DFT results

Formula	Symmetry	Case	Theory	Remark	Result
tetragonal RbKAu2C4	I4/mmm	-	DD-r²SCANH	-	computed energy band gap 3.78 eV
monoclinic ScGa2AlN4	P2/m	-	DFT (LDA)	doubtful: it includes the strain energy of another functional's geometry	formation energy from the elements -1.29 eV atom⁻¹
tetragonal SrCu2Te2	I4/mmm	ε = +2.4% along [100], all other strain components zero	DFT-PBEsol	without LO-TO splitting	ω_max(Γ) 140 1/cm
tetragonal Mg2CdZnTe4	P-4m2	(110) biaxial strain, ε = +2%	LDA+U	-	lowest q = 0 optical phonon frequency ν_opt (minus sign if imaginary) 32.28 1/cm; orientationally averaged electronic relative permittivity εr,∞ 7.142; directionally averaged long-wavelength refractive index 2.672
orthorhombic TiWCoCu	Pmmm	+1% axial strain in the [001] direction	DFT-PBEsol	without LO-TO splitting	ω_max(Γ) 331 1/cm
orthorhombic HfZrTi2Ta4Ge4	Amm2	under 16 GPa pressure	rev-vdW-DF2	-	density of states within about 0.4 eV of the Fermi energy 0.516 states/eV per atom
cubic LiTaOsGe	F-43m	in the LiTaOsSi lattice	DFT-HSE06	-	computed energy band gap 1.19 eV
ZnCdAt4	P2221	-	OFR2	doubtful: it includes the strain energy of another functional's geometry	formation energy from the elements -0.67 eV atom⁻¹
tetragonal BaCu2BP	I4mm	-	DFT-r2SCAN	-	volumetric mass density 5.730 g cm⁻³; average distance from each atom to its closest neighbor 2.374 Å; cell length a 3.898 Å; c-axis lattice parameter 11.68 Å; mean distance between the copper site and the 4 closest atoms 2.209 Å
Cd2Hg2SeS2Te	Pm	-	DFT-r2SCAN	-	volumetric mass density 6.462 g cm⁻³; average distance from each atom to its closest neighbor 2.611 Å; cell length a 7.080 Å; b-axis lattice constant 4.346 Å; c-axis lattice parameter 7.488 Å; angle β between the conventional lattice vectors a and c 90.09 deg
triclinic TaNbAs2P2	P-1	-	r²SCAN+D3(BJ)-ATM	-	formation energy from the elements -0.68 eV atom⁻¹
orthorhombic Ta3W6NbCo2	Immm	-	DFT (LDA)	doubtful: it includes the strain energy of another functional's geometry	formation energy from the elements 0.08 eV atom⁻¹